Simulation summary

Calculations on KMgCrBr6 (space group P-31c) with r2SCAN+U+rVV10 yield a mean local plus induced spin moment per Cr atom of 3 Bohr magnetons.

Calculations on Y₂HfTaN₄ (space group P2/m) with DFT-r2SCAN yield a (ρλ)_max (worst transport axis) of 13.6 ×10⁻¹⁶ Ω m².

With r2SCAN+U, we obtain for CmTiO₃ (space group Pnma) an average QTAIM charge on Cm of 2.08 e, an average net Bader charge per Ti atom of 2.05 e and an average net Bader charge per O atom of -1.37 e.

With DFT-r2SCAN, we obtain for Ag₂InSn (space group P4/mmm) a reflection dip wavelength λ_dip of 510 nm and a reflectivity at the dip of 69 %.

With DFT-r2SCAN, we obtain for La3Ni4Sn4 (space group Immm) a volume of 22.8 Å^3/atom.

With DFT-HSE06, we obtain for AgCuFeF₆ (space group C2/c) a maximum absolute local magnetic moment on Fe (atomic-sphere integration) of 4.07 Bohr magnetons, a maximum absolute local magnetic moment on Cu (atomic-sphere integration) of 0.82 Bohr magnetons and a maximum absolute local magnetic moment on F (atomic-sphere integration) of 0.12 Bohr magnetons.

With DFT-r2SCAN, we obtain for V₂MnFe (space group Fm3̄m) an imaginary part of the interband dielectric function at 3 eV of 18 and an imaginary part of the interband dielectric function at 5 eV of 11.

Calculations on β-Na₂CuP₂O₇ with r2SCAN+U yield a max. atomic-sphere spin moment ms of 0.73 Bohr magnetons, an average spin splitting in the highest 1 eV of occupied states of 0.024 eV, a splitting between spin-up and spin-down bands averaged over the bottom 1 eV of empty states of 0.008 eV and a ΔE (lowest non-altermagnetic order minus lowest altermagnetic order) of 0.0 meV per magnetic atom.